Computed values

formula  space group  theory  remark  result
HoMnC2  Amm2  r2SCAN  4f moments left out  maximum atomic magnetic moment μ$_{max}$ 2.48 Bohr magnetons; μ_0M_s 0.58 T; magnitude of the spin polarization at the Fermi level 25 %; energy of the lowest non-ferromagnetic order relative to the ferromagnetic state 21 meV per magnetic atom
orthorhombic GdPdSi  #62  r2SCAN  -  maximum atomic magnetic moment μ$_{max}$ 7.08 Bohr magnetons; μ_0M_s 0.00 T; magnitude of the spin polarization at the Fermi level 0.0 %; energy of the lowest non-ferromagnetic order relative to the ferromagnetic state -8 meV per magnetic atom
tetragonal Li$_2$VCoAs$_2$  #115  r2SCAN  -  maximum atomic magnetic moment μ$_{max}$ 1.61 Bohr magnetons; μ_0M_s 0.00 T; magnitude of the spin polarization at the Fermi level 100 %; energy of the lowest non-ferromagnetic order relative to the ferromagnetic state -50 meV per magnetic atom
orthorhombic Tl$_7$V$_2$O$_2$Cl$_9$  #47  r2SCAN+U+rVV10  the magnetic order is undecided  maximum atomic magnetic moment μ$_{max}$ 1.53 Bohr magnetons; μ_0M_s 0.10 T; magnitude of the spin polarization at the Fermi level 85 %; energy of the lowest non-ferromagnetic order relative to the ferromagnetic state 0.0 meV per magnetic atom
CeRuSi  P4/nmm  r2SCAN  -  maximum atomic magnetic moment μ$_{max}$ 0.97 Bohr magnetons; μ_0M_s 0.24 T; magnitude of the spin polarization at the Fermi level 23 %; energy of the lowest non-ferromagnetic order relative to the ferromagnetic state 2 meV per magnetic atom
monoclinic AgFeF$_5$  #12  r2SCAN+U  -  maximum atomic magnetic moment μ$_{max}$ 4.05 Bohr magnetons; μ_0M_s 0.00 T; energy of the lowest non-ferromagnetic order relative to the ferromagnetic state -179 meV per magnetic atom
orthorhombic MgCdMn$_2$O$_4$  #65  PBE+U  -  maximum atomic magnetic moment μ$_{max}$ 4.28 Bohr magnetons; μ_0M_s 0.00 T; energy of the lowest non-ferromagnetic order relative to the ferromagnetic state -38 meV per magnetic atom
rhombohedral K$_2$V(BO$_3$)$_2$  #166  r2SCAN+rVV10  the magnetic order is undecided  maximum atomic magnetic moment μ$_{max}$ 0.83 Bohr magnetons; μ_0M_s 0.09 T; energy of the lowest non-ferromagnetic order relative to the ferromagnetic state 0.0 meV per magnetic atom
orthorhombic CaMn$_2$B$_6$  #71  PBE  -  maximum atomic magnetic moment μ$_{max}$ 1.24 Bohr magnetons; μ_0M_s 0.00 T; magnitude of the spin polarization at the Fermi level 0.0 %; energy of the lowest non-ferromagnetic order relative to the ferromagnetic state -33.6 meV per magnetic atom
monoclinic K$_2$Cr$_3$As$_3$  #6  r2SCAN  -  maximum atomic magnetic moment μ$_{max}$ 2.98 Bohr magnetons; μ_0M_s 0.00 T; magnitude of the spin polarization at the Fermi level 3 %
monoclinic ZnIrF$_7$  #12  PBE  -  maximum atomic magnetic moment μ$_{max}$ 0.82 Bohr magnetons; μ_0M_s 0.00 T; energy of the lowest non-ferromagnetic order relative to the ferromagnetic state -1 meV per magnetic atom
cubic BaSrNiMoO$_6$  #216  r2SCAN  -  maximum atomic magnetic moment μ$_{max}$ 1.66 Bohr magnetons; μ_0M_s 0.00 T; energy of the lowest non-ferromagnetic order relative to the ferromagnetic state -31 meV per magnetic atom